DFT-r2SCAN predicts that Mn substituting for Ge in β-Ge3N4 in P63/m (1 in 18) has an energy of substitution of 1.0 eV.

PET-OMAD-S (machine-learned potential) gives Pb at the In position (site 2 of 2) in Al3In4Sb7 in Imm2, no. 44 (1 in 8) an energy of substitution of 0.7 eV.

MACE-MPA-0 (machine-learned potential) gives La substituting for Np in YNpSb2 in P4/mmm (1 in 8) an energy of substitution of -2.1 eV.

r2SCAN+rVV10 gives P at the Te position (site 4 of 4) in Ge8SSe3Te4 in Pm, no. 6 (1 in 8) an energy of substitution of 0.7 eV.

WC gives Bi at the Sb position in BeSrSbH in P3m1, no. 156 (1 in 9) (remark: doubtful: it includes the strain energy of another functional's geometry) an energy of substitution of 0.5 eV.

PET-MAD-S 1.6 (machine-learned potential) predicts that As at the Si position (6-fold site) in Nb10Si7 in P-31m, no. 162 (1 in 14) has an energy of substitution of -0.2 eV.

SOGGA predicts that Se at the Sb position (site 2 of 2) in AlIn3As2Sb2 in P3m1, no. 156 (1 in 8) (remark: doubtful) has an energy of substitution of -0.5 eV.

SCAN+rVV10 predicts that Si substituting for O (next to 4 Gd) in Gd2Sn2O7 in Fd-3m (1 in 28) has an energy of substitution of 13.2 eV.

PET-OMat-S (machine-learned potential) gives Se substituting for S (site 3 of 4) in TiSn3S8 in P-3m1 (1 in 24) (remark: doubtful: it includes the strain energy of another functional's geometry) an energy of substitution of 0.1 eV.

TPSS gives Si at the As position in Pt5MgAs in P4/mmm, no. 123 (1 in 4) (remark: doubtful: it includes the strain energy of another functional's geometry) an energy of substitution of -1.2 eV.

DFT-HSE06 gives Co substituting for Ti in alpha-Ti in P63/mmc (1 in 36) an energy of substitution of 1.5 eV.

r2SCAN+SOC predicts that Sr at the Ag position in alpha′-InAg3 (1 in 24) (remark: doubtful) has an energy of substitution of 0.2 eV.